DFT results

## Sc3InO (Pm-3m, #221)
r2SCAN results
modulus of rigidity: 68 GPa
elastic modulus: 168 GPa

## TaNbN (P4/nmm, #129)
r2SCAN results
bulk modulus: 272 GPa

## ZrTi3In2N2 (P3m1, #156), neutral missing zirconium atom
r2SCAN results
vacancy-induced change in total magnetic moment: 0.00 Bohr magnetons

## InNbTeO5(TeO3) (Pca21, #29)
r²SCAN+rVV10 results
net spin moment: 0.0 μB/atom